Calculated properties

crystal; theory; Cu-Cl distance in the transition state (breaking bond) [Å]; Al-Cl distance in the transition state (forming bond) [Å]; magnitude of the transition state's imaginary frequency (rigid slab) [cm-1]; net Bader charge on the adsorbate in the transition state [e]; zero-point correction to the forward barrier [eV]
AlCl3* + CuCl* → AlCl4* + Cu* on Al/Cu-terminated θ-CuAl2(101); rev-vdW-DF2; 2.72; 2.56; 30; -2.01; -0.01